Computed values

At the PET-OMat-S (machine-learned potential) level, Al$_8$Au$_3$Ni (Pm$\bar{3}$m) shows a shear modulus (VRH average) of 27.94 GPa, a polycrystalline Young's modulus (Hill) of 77.29 GPa, a C$_{11}$ of 132.3 GPa, a C$_{12}$ of 99.21 GPa, a C$_{44}$ of 39.71 GPa and a ν$_{VRH}$ of 0.383.
At the PET-MAD-S 1.6 (machine-learned potential) level, PdMg$_2$H$_4$ (I4/mmm) shows a shear modulus (VRH average) of 47.16 GPa, a polycrystalline Young's modulus (Hill) of 116.0 GPa, a C$_{11}$ of 131.6 GPa, a C$_{12}$ of 62.65 GPa, a C$_{13}$ of 17.89 GPa and a C$_{33}$ of 184.5 GPa.
At the PBEsol level, CsMgAuS2 (Cmme) shows a shear modulus (VRH average) of 10.64 GPa, a polycrystalline Young's modulus (Hill) of 27.87 GPa, a ν$_{VRH}$ of 0.310, a longitudinal acoustic velocity (polycrystalline average) of 2.700 km/s and a polycrystalline transverse sound velocity of 1.417 km/s.
At the PET-MAD-S 1.6 (machine-learned potential) level, TlCaSbI$_4$Br$_2$ (C2) shows a shear modulus (VRH average) of 3.96 GPa, a polycrystalline Young's modulus (Hill) of 10.69 GPa, a ν$_{VRH}$ of 0.351, a longitudinal acoustic velocity (polycrystalline average) of 1.972 km/s, a polycrystalline transverse sound velocity of 0.945 km/s and an elastic Debye temperature θ$_D$ of 90.28 K.
At the SevenNet-l3i5 (machine-learned potential) level, Ag$_2$LaSrGe$_2$ (P$\bar{3}$m1) shows a shear modulus (VRH average) of 25.37 GPa, a polycrystalline Young's modulus (Hill) of 65.45 GPa, a C$_{11}$ of 113.6 GPa, a C$_{12}$ of 51.86 GPa, a C$_{13}$ of 34.41 GPa and a C$_{33}$ of 50.10 GPa.
According to PET-OMat-S (machine-learned potential), HfRhCuSi2 (I-4m2) has a shear modulus (VRH average) of 61.17 GPa, a polycrystalline Young's modulus (Hill) of 163.8 GPa, a C$_{11}$ of 203.6 GPa, a C$_{12}$ of 144.8 GPa, a C$_{13}$ of 140.8 GPa and a C$_{33}$ of 285.6 GPa.
At the PET-MAD-S 1.6 (machine-learned potential) level, ordered Mg$_{0.25}$Zn$_{0.75}$Se (P$\bar{4}$3m) shows a shear modulus (VRH average) of 26.20 GPa, a polycrystalline Young's modulus (Hill) of 68.18 GPa, a C$_{11}$ of 79.37 GPa, a C$_{12}$ of 46.08 GPa, a C$_{44}$ of 35.50 GPa and a ν$_{VRH}$ of 0.301.
According to MACE-MPA-0 (machine-learned potential), ordered Ca$_2$Si$_{0.5}$Ge$_{0.5}$O$_4$ (F222) has a shear modulus (VRH average) of 45.13 GPa, a polycrystalline Young's modulus (Hill) of 116.7 GPa, a highest phonon frequency at q = 0 for the cell used in the calculation of 860.2 1/cm, a ν$_{VRH}$ of 0.293, a longitudinal acoustic velocity (polycrystalline average) of 6.861 km/s and a polycrystalline transverse sound velocity of 3.709 km/s.
At the SevenNet-0 (machine-learned potential) level, Al$_4$AgNi$_2$Rh (P4/mmm) shows a shear modulus (VRH average) of 22.26 GPa, a polycrystalline Young's modulus (Hill) of 63.46 GPa, a C$_{11}$ of 193.2 GPa, a C$_{12}$ of 105.2 GPa, a C$_{13}$ of 134.5 GPa and a C$_{33}$ of 144.7 GPa.
According to MACE-MPA-0 (machine-learned potential), Ti4ZnInC2 (P-6m2) has a shear modulus (VRH average) of 71.67 GPa, a polycrystalline Young's modulus (Hill) of 182.6 GPa, a C$_{11}$ of 255.9 GPa, a C$_{12}$ of 103.8 GPa, a C$_{13}$ of 79.28 GPa and a C$_{33}$ of 192.4 GPa.
According to PET-OMAD-S (machine-learned potential), CoB (Cmcm) has a shear modulus (VRH average) of 141.8 GPa, a polycrystalline Young's modulus (Hill) of 368.8 GPa, a ν$_{VRH}$ of 0.301, a longitudinal acoustic velocity (polycrystalline average) of 8.054 km/s, a polycrystalline transverse sound velocity of 4.300 km/s and an elastic Debye temperature θ$_D$ of 728.9 K. When CoB (Pnma) is measured, the Debye temperature is 696 K (calorimetric, low-temperature specific heat).
At the MACE-MPA-0 (machine-learned potential) level, NaO$_3$ (P2$_1$) shows a shear modulus (VRH average) of 4.29 GPa, a polycrystalline Young's modulus (Hill) of 11.82 GPa, a ν$_{VRH}$ of 0.379, a longitudinal acoustic velocity (polycrystalline average) of 3.340 km/s, a polycrystalline transverse sound velocity of 1.475 km/s and an elastic Debye temperature θ$_D$ of 201.2 K.
According to PET-OMAD-S (machine-learned potential), Hg$_3$BeTe$_4$ (I$\bar{4}$2m) has a shear modulus (VRH average) of 15.33 GPa, a polycrystalline Young's modulus (Hill) of 41.38 GPa, a C$_{11}$ of 58.00 GPa, a C$_{12}$ of 39.95 GPa, a C$_{13}$ of 39.99 GPa and a C$_{33}$ of 57.60 GPa.
At the PET-OMAD-S (machine-learned potential) level, Al$_2$SrH$_2$ (P$\bar{3}$m1) shows a shear modulus (VRH average) of 34.72 GPa, a polycrystalline Young's modulus (Hill) of 81.73 GPa, a C$_{11}$ of 113.2 GPa, a C$_{12}$ of 34.29 GPa, a C$_{13}$ of 20.12 GPa and a C$_{33}$ of 45.83 GPa.
At the r2SCAN level, MoGdN$_3$ (Cmcm) shows a shear modulus (VRH average) of 71.79 GPa, a polycrystalline Young's modulus (Hill) of 185.6 GPa, a largest single-site spin moment (m$_{max}$) of 6.934 Bohr magnetons, a ν$_{VRH}$ of 0.292, a longitudinal acoustic velocity (polycrystalline average) of 5.886 km/s and a polycrystalline transverse sound velocity of 3.188 km/s.
At the PBEsol level, TiCu$_4$Te$_4$ (I$\bar{4}$2m) shows a shear modulus (VRH average) of 29.06 GPa, a polycrystalline Young's modulus (Hill) of 75.68 GPa, a C$_{11}$ of 89.67 GPa, a C$_{12}$ of 47.31 GPa, a C$_{13}$ of 50.41 GPa and a C$_{33}$ of 99.92 GPa.
At the MACE-MPA-0 (machine-learned potential) level, NbTiC$_2$ (P$\bar{6}$m2) shows a shear modulus (VRH average) of 92.46 GPa, a polycrystalline Young's modulus (Hill) of 243.6 GPa, a C$_{11}$ of 313.7 GPa, a C$_{12}$ of 224.4 GPa, a C$_{13}$ of 103.8 GPa and a C$_{33}$ of 515.7 GPa.
At the PET-OMat-S (machine-learned potential) level, LaRhGe (P-6m2) shows a shear modulus (VRH average) of 7.68 GPa, a polycrystalline Young's modulus (Hill) of 22.36 GPa, a C$_{11}$ of 127.6 GPa, a C$_{12}$ of 121.7 GPa, a C$_{13}$ of 66.71 GPa and a C$_{33}$ of 80.10 GPa.
According to PET-OMAD-S (machine-learned potential), Pt$_4$RuIrSc$_6$ (C2/m) has a shear modulus (VRH average) of 26.80 GPa, a polycrystalline Young's modulus (Hill) of 75.69 GPa, a highest phonon frequency at q = 0 for the cell used in the calculation of 300.3 1/cm, an enthalpy of mixing ΔH$_{mix}$ from the P$\bar{3}$m1 end members Sc$_3$RuPt$_2$ and Sc$_3$IrPt$_2$ of -0.580 meV per atom, a ν$_{VRH}$ of 0.412 and a longitudinal acoustic velocity (polycrystalline average) of 4.030 km/s.
According to PET-OMat-S (machine-learned potential), Nb$_2$ScSi (P4/mmm) (remark: doubtful: the cell is unstable against strain in DFT) has a shear modulus (VRH average) of 51.42 GPa, a polycrystalline Young's modulus (Hill) of 135.9 GPa, a C$_{11}$ of 180.3 GPa, a C$_{12}$ of 148.3 GPa, a C$_{13}$ of 69.61 GPa and a C$_{33}$ of 213.6 GPa.
At the MACE-MPA-0 (machine-learned potential) level, InSrSiH (P3m1) shows a shear modulus (VRH average) of 30.26 GPa, a polycrystalline Young's modulus (Hill) of 76.11 GPa, a C$_{11}$ of 102.9 GPa, a C$_{12}$ of 35.41 GPa, a C$_{13}$ of 31.08 GPa and a C$_{33}$ of 76.04 GPa.
At the PET-OMat-S (machine-learned potential) level, Ag$_8$ScZr (P4/m) shows a shear modulus (VRH average) of 34.41 GPa, a polycrystalline Young's modulus (Hill) of 92.51 GPa, a highest phonon frequency at q = 0 for the cell used in the calculation of 204.0 1/cm, an enthalpy of mixing ΔH$_{mix}$ from the I4/m end members ZrAg$_4$ and ScAg$_4$ of -4.371 meV per atom, a ν$_{VRH}$ of 0.344 and a longitudinal acoustic velocity (polycrystalline average) of 3.995 km/s.
At the SevenNet-0 (machine-learned potential) level, La2Au (Fm-3m) shows a shear modulus (VRH average) of 6.82 GPa, a polycrystalline Young's modulus (Hill) of 19.47 GPa, a C$_{11}$ of 64.19 GPa, a C$_{12}$ of 34.85 GPa, a C$_{44}$ of 3.85 GPa and a ν$_{VRH}$ of 0.427.
According to PET-OMAD-S+D3(BJ) (machine-learned potential), Zn$_5$MgS$_6$ (Pmm2) has a shear modulus (VRH average) of 29.03 GPa, a polycrystalline Young's modulus (Hill) of 77.39 GPa, a ν$_{VRH}$ of 0.333, a longitudinal acoustic velocity (polycrystalline average) of 5.436 km/s, a polycrystalline transverse sound velocity of 2.721 km/s and an elastic Debye temperature θ$_D$ of 339.5 K.